Simulation summary

| formula | space group | method | polycrystalline transverse sound velocity [km/s] | Debye characteristic temperature from elastic data [K] |
|---|---|---|---|---|
| Rb4AlGa3Si2Ge2 | Imm2 | PET-MAD-S 1.6 (machine-learned potential) | 2.579 | 274.0 |
| Ti6SeO5 | P-62m | HSE06 | 4.985 | 746.3 |
| Ta5Fe | P4/mmm, tetragonal | PBEsol | 2.071 | 273.1 |
| Ba2SnOS3 | Immm, orthorhombic | HSE06 | 2.511 | 288.3 |